Computed values

Q: What does r²SCAN give for an interstitial He atom in Pd7Al12 [#156] (remark: in a cell of 19 atoms)?
A: The He–host binding energy for a single guest atom is -1.07 eV and the ΔV on adding one He atom is 13.2 Å3.

Q: What does r²SCAN give for an interstitial He atom in Y2(CN2)3 [#12]?
A: The He–host binding energy for a single guest atom is -0.06 eV, the ΔV on adding one He atom is 1.6 Å3 and the change in total magnetic moment of the cell on adding one He atom is 0.00 Bohr magnetons.

Task: estimate the r²SCAN result for an interstitial He atom in NaYAgScO4 [#11].
Answer: He–host binding energy for a single guest atom -0.88 eV and ΔV on adding one He atom 3.0 Å3

Task: estimate the r²SCAN result for interstitial He in Hf3N4 [C2/c].
Answer: He–host binding energy for a single guest atom -0.64 eV, ΔV on adding one He atom 1.9 Å3 and change in total magnetic moment of the cell on adding one He atom 0.00 Bohr magnetons

Task: estimate the r²SCAN result for an interstitial He atom in Hf4Ir2Pd2Sn2SbAs [#5].
Answer: He–host binding energy for a single guest atom -1.03 eV, ΔV on adding one He atom 2.8 Å3 and change in total magnetic moment of the cell on adding one He atom 0.00 Bohr magnetons

Q: What does r²SCAN give for an interstitial He atom in La2N3H3 [#2]?
A: The He–host binding energy for a single guest atom is -0.21 eV, the ΔV on adding one He atom is 2.4 Å3 and the change in total magnetic moment of the cell on adding one He atom is 0.00 Bohr magnetons.

Task: estimate the r²SCAN result for an interstitial He atom in La3MoN5 [#140].
Answer: He–host binding energy for a single guest atom -1.39 eV, ΔV on adding one He atom 34.3 Å3 and change in total magnetic moment of the cell on adding one He atom 0.00 Bohr magnetons

Q: What does r²SCAN give for interstitial He in Ta4AlC3 [P63/mmc] (remark: in a cell of 48 atoms)?
A: The He–host binding energy for a single guest atom is -3.20 eV and the ΔV on adding one He atom is 8.2 Å3.

Q: What does r²SCAN give for an interstitial He atom in Ca2U2O7 [#227]?
A: The He–host binding energy for a single guest atom is -0.76 eV, the ΔV on adding one He atom is 3.7 Å3 and the change in total magnetic moment of the cell on adding one He atom is 0.00 Bohr magnetons.

Task: estimate the r²SCAN result for an interstitial He atom in MgZr8Al2Pb3SnN4 [#156].
Answer: He–host binding energy for a single guest atom -0.69 eV, ΔV on adding one He atom 24.3 Å3 and change in total magnetic moment of the cell on adding one He atom 0.00 Bohr magnetons

Q: What does r²SCAN give for an interstitial He atom in Ta6Ni9Pt2CuCd2 [#99]?
A: The He–host binding energy for a single guest atom is -1.84 eV, the ΔV on adding one He atom is 22.4 Å3 and the change in total magnetic moment of the cell on adding one He atom is 0.00 Bohr magnetons.

Task: estimate the r²SCAN result for interstitial He in Nb3Al2C [P4132].
Answer: He–host binding energy for a single guest atom -4.13 eV, ΔV on adding one He atom 6.2 Å3 and change in total magnetic moment of the cell on adding one He atom 0.00 Bohr magnetons

Q: What does r²SCAN give for an interstitial He atom in Ni3PdSi4 [#11] (remark: in a cell of 32 atoms)?
A: The He–host binding energy for a single guest atom is -3.31 eV and the ΔV on adding one He atom is 6.3 Å3.

Q: What does r²SCAN give for an interstitial He atom in Rh3GaSb [#156] (remark: in a cell of 15 atoms)?
A: The He–host binding energy for a single guest atom is -1.36 eV and the ΔV on adding one He atom is 3.2 Å3.

Task: estimate the r²SCAN result for interstitial He in Ni4Al3Si2 [R-3m].
Answer: He–host binding energy for a single guest atom -1.64 eV, ΔV on adding one He atom 4.3 Å3 and change in total magnetic moment of the cell on adding one He atom 0.00 Bohr magnetons

Q: What does r²SCAN give for an interstitial He atom in RbZr2Ir3Pd2Al2As2 [#164] (remark: in a cell of 36 atoms)?
A: The He–host binding energy for a single guest atom is -0.47 eV and the ΔV on adding one He atom is 5.9 Å3.

Task: estimate the r²SCAN result for an interstitial He atom in ThHfO4 [#13].
Answer: He–host binding energy for a single guest atom -0.85 eV, ΔV on adding one He atom 2.1 Å3 and change in total magnetic moment of the cell on adding one He atom 0.00 Bohr magnetons

Task: estimate the r²SCAN result for interstitial He in SrNi7Al8 [R-3m] (remark: in a cell of 48 atoms).
Answer: He–host binding energy for a single guest atom -1.08 eV and ΔV on adding one He atom 4.6 Å3

Q: What does r²SCAN give for an interstitial He atom in Hf2In2N [#194]?
A: The He–host binding energy for a single guest atom is -1.97 eV, the ΔV on adding one He atom is 6.8 Å3 and the change in total magnetic moment of the cell on adding one He atom is 0.00 Bohr magnetons.

Q: What does r²SCAN give for an interstitial He atom in NiP2 [#58]?
A: The He–host binding energy for a single guest atom is -2.84 eV, the ΔV on adding one He atom is 6.2 Å3 and the change in total magnetic moment of the cell on adding one He atom is 0.00 Bohr magnetons.

Task: estimate the r²SCAN result for an interstitial He atom in wolframite-type MgMoO4.
Answer: He–host binding energy for a single guest atom -1.38 eV, ΔV on adding one He atom 5.9 Å3 and change in total magnetic moment of the cell on adding one He atom 0.00 Bohr magnetons

Q: What does r²SCAN give for interstitial He in Hf10Ge7 [P-31m] (remark: in a cell of 17 atoms)?
A: The He–host binding energy for a single guest atom is -2.11 eV and the ΔV on adding one He atom is 4.6 Å3.

Q: What does r²SCAN give for an interstitial He atom in KNbN2 [#61]?
A: The He–host binding energy for a single guest atom is -0.45 eV, the ΔV on adding one He atom is -6.9 Å3 and the change in total magnetic moment of the cell on adding one He atom is 0.00 Bohr magnetons.

Q: What does r²SCAN give for an interstitial He atom in Sc4Zr2SiN8 [#12]?
A: The He–host binding energy for a single guest atom is -0.60 eV, the ΔV on adding one He atom is 1.4 Å3 and the change in total magnetic moment of the cell on adding one He atom is 0.00 Bohr magnetons.